First-principles data

Compound & Symmetry & Functional & Bulk modulus [GPa] \\
\hline
RbKS & F$\bar{4}$3m, cubic & DFT (PBEsol) & 19 \\
ZrTiSi & I4/mmm, tetragonal & DFT (PBEsol) & 141 \\
Ag2HgBr2I2 & P1 & GFN1-xTB (tight binding) & 12 \\
HfV$_{3}$O$_{8}$ & Immm, orthorhombic & DFT (PBEsol) & 236 \\
Ag$_{2}$MnPbSe$_{4}$ & I$\bar{4}$2m, tetragonal & PET-OMat-S (machine-learned potential) & 44 \\
Ta$_{4}$Cr$_{3}$ & P6/mmm, hexagonal & DFT (PBEsol) & 235 \\
BeZn$_{3}$S$_{3}$Se & R3m, rhombohedral & SevenNet-l3i5 (machine-learned potential) & 71 \\
In$_{2}$Al$_{3}$As$_{4}$Sb & Cm, monoclinic & MACE-MPA-0 (machine-learned potential) & 60 \\
Sr$_{3}$GeO & Imma, orthorhombic & DFT (PBEsol) & 50 \\
Sc$_{2}$O$_{2}$Te & P$\bar{3}$m1, trigonal & r2SCAN meta-GGA & 118 \\
Ga2Al2B3Sb7 & I-4m2 & DFT (PBEsol) & 68 \\
RbLaO2 & R3m & DFT (PBEsol) & 67 \\